Calculated properties

DFT (r2SCAN) run on Re in P63/mmc (remark: not checked against measurements) finished: bulk ballistic G/A along [0001] (T = 300 K) = 1.51 ×10¹⁵ S/m²
RPBE on rescaled r2SCAN geometries run on palladium monosilicide in Pnma (remark: not checked against measurements) finished: bulk ballistic G/A along [100] (T = 300 K) = 0.581 ×10¹⁵ S/m²
DFT (r2SCAN) run on TaC in Fm-3m (remark: not checked against measurements) finished: bulk ballistic G/A along [1-10] (T = 300 K) = 1.07 ×10¹⁵ S/m²
RPBE on rescaled PBEsol geometries run on nickel in Fm-3m (remark: not checked against measurements) finished: bulk ballistic G/A along [1-10] (T = 300 K) = 1.74 ×10¹⁵ S/m²
DFT (r2SCAN) run on OsAl in Pm-3m (remark: not checked against measurements) finished: bulk ballistic G/A along [10-1] (T = 300 K) = 1.36 ×10¹⁵ S/m²
RPBE on rescaled r2SCAN geometries run on Ni2Al3 in P-3m1 (remark: not checked against measurements) finished: bulk ballistic G/A along [10-10] (T = 300 K) = 0.584 ×10¹⁵ S/m²
RPBE on rescaled r2SCAN geometries run on platinum dialuminide in Fm-3m (remark: not checked against measurements) finished: bulk ballistic G/A along [011] (T = 300 K) = 0.865 ×10¹⁵ S/m²